Simulation summary

TlYPuCl<sub>6</sub> in P-31c by r²SCAN+U -> NN Y–Cl separation 2.65 Å, NN Pu–Cl separation 2.87 Å, NN Tl–Cl separation 3.22 Å
C<sub>4</sub>H<sub>8</sub>AgNO<sub>4</sub>S<sub>2</sub> in P2<sub>1</sub>/c by r²SCAN+rVV10 -> K/G 2.82, longitudinal sound velocity v<sub>L</sub> 3.39 km/s, speed of sound (transverse waves) 1.66 km/s, average acoustic velocity 1.87 km/s, θ<sub>D</sub> 258 K, κ<sub>min</sub> 0.80 W/(m·K)
WTeSe in P-6m2 by r²SCAN+rVV10 shifted to the HSE06 gap -> zero-frequency electronic refractive index 3.69, high-frequency dielectric constant ε<sub>∞</sub> 13.6, RI at 589 nm 4.19, Δn(λ → ∞) 0.748, optical birefringence at 589 nm 0.834, energy at which direct absorption first reaches 1 per micrometre 1.59 eV
NiZnGa<sub>2</sub> in Cmcm by r2SCAN -> stiffness matrix element C<sub>11</sub> 101 GPa, stiffness matrix element C<sub>12</sub> 109 GPa, stiffness matrix element C<sub>13</sub> 77.8 GPa, stiffness matrix element C<sub>22</sub> 217 GPa, stiffness matrix element C<sub>23</sub> 65.6 GPa, stiffness matrix element C<sub>33</sub> 203 GPa
Rb<sub>2</sub>SiS<sub>3</sub> in C2/m by r²SCAN+rVV10 shifted to the HSE06 gap -> refractive index at 589 nm for light polarized along b 1.88, refractive index at 589 nm for light polarized at 4° to a 1.97, refractive index approximately perpendicular to (001) at a wavelength of 589 nm 1.98
Y<sub>6</sub>BiSe<sub>3</sub>S<sub>2</sub> in C2/m by r2SCAN -> ⟨V<sub>Bader</sub>⟩(Y) 16.3 Å3, ⟨V<sub>Bader</sub>⟩(Bi) 39.1 Å3, ⟨V<sub>Bader</sub>⟩(Se) 32.6 Å3, ⟨V<sub>Bader</sub>⟩(S) 28.5 Å3
LiEuTiO<sub>4</sub> in Pbcm by r2SCAN -> magnetic moment 0.86 μB per atom
La<sub>3</sub>CS<sub>2</sub> in C2/c by r2SCAN -> real part of the dielectric constant at a wavelength of 633 nm 4.8, imaginary dielectric function ε<sub>2</sub>(633 nm) 4.9
TlBa<sub>2</sub>O<sub>3</sub>Br in P4/nmm by r2SCAN -> Tl 6s PDOS per atom integrated over occupied states 0.8, centroid of the occupied Tl 6s PDOS (E<sub>VBM</sub> = 0) -5.79 eV, Tl 6p PDOS per atom integrated over occupied states 0.8, centroid of the occupied Tl 6p PDOS (E<sub>VBM</sub> = 0) -3.17 eV, Ba 5p PDOS per atom integrated over occupied states 5.9, centroid of the occupied Ba 5p PDOS (E<sub>VBM</sub> = 0) -11.73 eV
Cs<sub>2</sub>LaPu<sub>3</sub>O<sub>12</sub> in C2/m by r2SCAN -> electron DOS mass m<sub>de</sub> 3.5 m₀, N<sub>c</sub> at 300 K 1.7e+20 cm^-3, separation between the lowest conduction band and the next one of the same spin 0.07 eV, exchange splitting between the conduction band minima of the two spin channels 0.37 eV, effective mass (holes) 7.6 m₀, effective hole mass for density of states calculations 5.4 m₀
MnRh2Al3 in P4/mmm by r2SCAN -> 450 nm reflectance 47 %, 550 nm reflectance 49 %, 633 nm reflectance 51 %, 650 nm reflectance 51 %
LaTa<sub>2</sub>Al<sub>4</sub> in I4/mmm by r2SCAN -> La-5d N(E<sub>F</sub>) per eV per La atom 0.67, La-4f N(E<sub>F</sub>) per eV per La atom 0.060, Ta-5d N(E<sub>F</sub>) per eV per Ta atom 1.14, Al-3p N(E<sub>F</sub>) per eV per Al atom 0.24